Rb₂NbSeCl₅ (I4mm) / PBEsol+DMFT / largest lasting moment of a d shell in the paramagnet: 0.000 μB / largest instantaneous moment of a d shell: 1.564 μB
ZrMoGe₂Sb₂ (P4mm) / PBEsol+DMFT / largest lasting moment of a d shell in the paramagnet: 0.159 μB / largest instantaneous moment of a d shell: 1.746 μB / mass enhancement of the quasiparticles: 1.064
Rh₂Cu (I4/mmm), lattice fixed to that of Au₂Cu / PBEsol+DMFT / largest lasting moment of a d shell in the paramagnet: 0.266 μB / largest instantaneous moment of a d shell: 1.324 μB / mass enhancement of the quasiparticles: 1.326
MgRhZn (Imma) / PBEsol+DMFT / largest lasting moment of a d shell in the paramagnet: 0.032 μB / largest instantaneous moment of a d shell: 0.997 μB / mass enhancement of the quasiparticles: 1.076
ZrPd2Au (I4/mmm), at 5 GPa / PBEsol+DMFT / largest lasting moment of a d shell in the paramagnet: 0.007 μB / largest instantaneous moment of a d shell: 0.729 μB / mass enhancement of the quasiparticles: 1.006
MnScAlS₂Se₂ (P1) / PBEsol+DMFT / largest lasting moment of a d shell in the paramagnet: 4.790 μB / largest instantaneous moment of a d shell: 4.812 μB
rock salt TiC / PBEsol+DMFT / largest lasting moment of a d shell in the paramagnet: 0.000 μB / largest instantaneous moment of a d shell: 1.484 μB / mass enhancement of the quasiparticles: 1.038
FeMnPt₃Ni₄ (Imm2) / PBEsol+DMFT / largest lasting moment of a d shell in the paramagnet: 3.571 μB / largest instantaneous moment of a d shell: 3.737 μB